crystal, space group, system, functional, NQCC of ¹¹⁵In [MHz], η_EFG, net unpaired spin inside the atomic Voronoi polyhedron [electrons], s-orbital spin population in the atom's PAW sphere [electrons], spin-up minus spin-down p occupation in the atom's PAW sphere [electrons], Nd↑ − Nd↓ in the atom's PAW sphere [electrons]
bixbyite In2O3, "Ia-3, no. 206", "interstitial nitrogen atom (N_i), charge +2, spin 1/2, about C1 symmetry, nucleus: In with 6 O at 2.10 to 2.27 Å, 2.85 Å from the atom with the most spin", HSE06, 215, 0.06, 0.004, 0.002, 0.001, 0.001